HSE06 (partly with r2SCAN force constants) + T-matrix and Boltzmann transport predicts that magnesium at an interstitial site (Mg_i) in 4H-carborundum (4H polytype, charge +2, no free-carrier scattering, 1e20 defects/cm³) (remark: the same calculation in r2SCAN missed its lab check on dopants that give free carriers; the defect's scattering is probably a little low; from a small supercell, whose images affect the defect strongly) has a mean phonon-defect scattering rate from the force-constant change alone (2 THz) of 0.052 ns⁻¹, a mean phonon-defect scattering rate from the force-constant change alone (3 THz) of 0.28 ns⁻¹, a mean phonon-defect scattering rate from the force-constant change alone (4 THz) of 0.95 ns⁻¹, a mean phonon-defect scattering rate from the force-constant change alone (6 THz) of 6.4 ns⁻¹, a mean phonon-defect scattering rate from the force-constant change alone (8 THz) of 53 ns⁻¹ and a mean phonon-defect scattering rate from the force-constant change alone (12 THz) of 160 ns⁻¹.